Computed values

Crystal, Space group, Method, Remark, Result, experiment
chalcopyrite BeSnAs₂, -, HSE, -, theoretical minimum vertical gap between the valence and conduction bands 1.54 eV, -
MnF3, C2/c, HSE, -, theoretical minimum vertical gap between the valence and conduction bands 2.37 eV; mass per unit volume 3.41 g/cm³, "density = 3.701 g/cm³ (monoclinic, VF3 type, powder, 291 K, X-ray diffraction)"
K₂TlInTe₄, "I4̄, no. 82", HSE, -, theoretical minimum vertical gap between the valence and conduction bands 1.58 eV; mass per unit volume 4.44 g/cm³; decomposition energy ΔEd (compound minus competing phases) 46 meV/atom, -
kosmochlor (NaCrSi₂O₆), -, r²SCAN, -, theoretical minimum vertical gap between the valence and conduction bands 2.97 eV, -
Pb₂ZnF₆, "Cmce, no. 64", HSE, -, theoretical minimum vertical gap between the valence and conduction bands 6.06 eV, -
Sr2Ni3O8, R-3m, r²SCAN+rVV10, -, theoretical minimum vertical gap between the valence and conduction bands 0.84 eV, -
NaFeMo2O8, C2/c, r²SCAN+U, -, theoretical minimum vertical gap between the valence and conduction bands 2.87 eV, -
K3YCl6, Fm-3m, HSE, -, theoretical minimum vertical gap between the valence and conduction bands 5.95 eV, -
LiI₇O₁₈, "P3, no. 143", HSE, -, theoretical minimum vertical gap between the valence and conduction bands 3.65 eV; bandgap calculated with spin–orbit coupling (SOC) 3.54 eV, -
NH₄VHCl₂, "Cmcm, no. 63", r²SCAN+rVV10, -, theoretical minimum vertical gap between the valence and conduction bands 2.50 eV, -
Sc₂ZrC₂Cl₂, "R3̄m, no. 166", HSE, -, theoretical minimum vertical gap between the valence and conduction bands 0.60 eV, -
KNdSiS₄, "P2₁, no. 4", HSE, 4f levels left out, theoretical minimum vertical gap between the valence and conduction bands 3.71 eV, -